r²SCAN predicts that Cu_Co in AlCo₂YC (space group Cmcm, no. 63) (1 in 12) has an energy of substitution of 0.45 eV.

r²SCAN predicts that Ti_Sc in InRuZrSc (space group P4mm, no. 99) (1 in 8) has an energy of substitution of 0.71 eV.